Calculated properties

At the HSE06+D3 level, Sn₂ScSbS₆ (space group Pmn2₁, #31) shows a theoretical E_g of 1.79 eV.

At the HSE06 level, Sc₂Ca₂O₅ (space group Cmcm, #63) shows a theoretical E_g of 4.90 eV.